Computed values

tetragonal NbSbZr (space group I4/mmm) by PET-MAD-S 1.6 (machine-learned potential) => single-crystal elastic constant C11 122.6 GPa, single-crystal elastic constant C12 126.9 GPa, single-crystal elastic constant C13 91.78 GPa, single-crystal elastic constant C33 221.6 GPa, single-crystal elastic constant C44 36.25 GPa